La₄Y₂Si₃Se₃ (space group C2/m, No. 12) by r2SCAN -> formation energy -1.52 eV per atom
AgInSeS (space group R3m, No. 160) by PBEsol -> formation energy -0.35 eV per atom
Ti₂RuNi₂Si₅ (space group I4mm, No. 107), 69% unlike-species pairs, I4mm ordering by SevenNet-l3i5 (machine-learned potential) (remark: doubtful: it relaxed to a cell whose proportions differ from the given one's by over 8%) -> formation energy -0.50 eV per atom
hexagonal uranium sesquinitride by PET-OMat-S (machine-learned potential) -> formation energy -1.47 eV per atom [observed: U2N3 (Ia-3): formation enthalpy -169.4 kcal/mol (298 K, dissociation pressure)]
MgHg₂Zn₂Te₅ (space group C222, No. 21) by PBEsol (remark: doubtful: it relaxed to a cell whose proportions differ from the given one's by over 8%) -> formation energy -0.36 eV per atom
Sc4Pd3 (space group R-3m) by r2SCAN -> formation energy -0.77 eV per atom
CuZnAs (space group P63mc) by revTPSS (remark: doubtful: it includes the strain energy of another functional's geometry) -> formation energy 0.04 eV per atom
MnPd₃Ag₄ (space group Immm, No. 71), FM ordering by optB88-vdW (remark: doubtful: it includes the strain energy of another functional's geometry) -> formation energy -0.09 eV per atom
Ti₅Rh₃ (space group P4/mmm, No. 123) by MACE-MPA-0 (machine-learned potential) -> formation energy -0.67 eV per atom
LuHf₂NbO₈ (space group I-4m2, No. 119) by BLYP (remark: doubtful: it includes the strain energy of another functional's geometry) -> formation energy -3.17 eV per atom
Pb₂BO₃Br (space group P321, No. 150) by LAK -> formation energy -1.97 eV per atom
BaSr2S3 (space group C2/c) by r2SCAN -> formation energy -2.46 eV per atom
Mn₃C (trimanganese carbide) (space group Pnma, No. 62) by LDA (remark: doubtful: it includes the strain energy of another functional's geometry) -> formation energy -0.18 eV per atom [observed: formation enthalpy -3.6 kcal/mol (298 K)]
Zr₄S₆SeTe (space group P3m1, No. 156) by LDA (remark: doubtful: it includes the strain energy of another functional's geometry) -> formation energy -1.67 eV per atom
TaRhCu4 (space group F-43m) by SevenNet-l3i5 (machine-learned potential) -> formation energy -0.09 eV per atom
Rh₄AuMg₃ (space group I4/mmm, No. 139) by LDA (remark: doubtful: it includes the strain energy of another functional's geometry) -> formation energy -0.28 eV per atom